Simulation summary

Ta diffusion along the (10-11)[1-210] symmetric tilt grain boundary in hcp Ru; PBEsol (remark: the same calculation in r2SCAN missed its lab check); segregation energy from the energetically most favorable site in bulk ruthenium (negative if exothermic) -0.40 eV